Simulation summary

Task: estimate the r²SCAN+rVV10 result for the reaction Ta(NMe2)5 → C10H29N5Ta* + H* (by C-H scission; Ta(NMe2)5 = pentakis(dimethylamido)tantalum) at a full inhibitor layer of (dimethylamino)trimethylsilane (bound by SiMe3(NMe2) → SiC5H14N* + ½ H2; 1.9 per nm²) on clean ruthenium (0001) surface (cell footprint 1.57 nm²) (remark: an unconfirmed saddle; the inhibitors move aside, over an unknown barrier).
Answer: d_TS(C–H), reacting atoms 1.72 Å, d_TS(H–Ru), reacting atoms 1.80 Å and d_TS(C–Ru), reacting atoms 2.49 Å

Task: estimate the r²SCAN+rVV10 result for the reaction Ru(EtCp)2 → C14H17Ru* + H* (by C-H scission; Ru(EtCp)2 = bis(ethylcyclopentadienyl)ruthenium) at a full inhibitor layer of ethanol (bound by EtOH → C2H5O* + ½ H2; 4.7 per nm²), less one molecule per cell, on clean copper (111) surface (cell footprint 1.48 nm²) (remark: an unconfirmed saddle; the inhibitors move aside, over an unknown barrier).
Answer: d_TS(C–H), reacting atoms 1.70 Å, d_TS(H–Cu), reacting atoms 1.65 Å and d_TS(C–Cu), reacting atoms 2.00 Å

Task: estimate the r²SCAN+rVV10 result for the reaction Ru(EtCp)2 → C14H17Ru* + H* (by C-H scission; Ru(EtCp)2 = bis(ethylcyclopentadienyl)ruthenium) at a full inhibitor layer of acetylacetone (enol) (bound by Hacac → C5H7O2* + ½ H2; 2.7 per nm²) on bare W(110) (1.48 nm² cell) (remark: an unconfirmed saddle).
Answer: d_TS(C–H), reacting atoms 1.59 Å, d_TS(H–W), reacting atoms 1.81 Å and d_TS(C–W), reacting atoms 2.49 Å

Task: estimate the r²SCAN+rVV10 result for the reaction Hf(NMe2)4 → C8H23HfN4* + H* (by C-H scission; Hf(NMe2)4 = tetrakis(dimethylamido)hafnium) at a full inhibitor layer of ethanol (bound by EtOH → C2H5O* + ½ H2; 5.9 per nm²) on clean molybdenum (110) surface (cell footprint 1.54 nm²) (remark: an unconfirmed saddle).
Answer: d_TS(C–H), reacting atoms 1.64 Å, d_TS(H–Mo), reacting atoms 1.81 Å and d_TS(C–Mo), reacting atoms 2.30 Å